Simulation summary

* CaLa2O4 [Fd-3m]: HSE06 (remark: doubtful: it includes the strain energy of another functional's geometry) energy of formation -3.3 eV/atom
* SrCa4MgSe6 [C2/m]: r²SCAN energy of formation -2.2 eV/atom